RPBE run on NiAl (Pm-3m), in tension along [221], other stresses relaxed (remark: not checked against measurements; in r2SCAN an instability sets in before the peak) finished: engineering tensile strain at peak stress = 20 %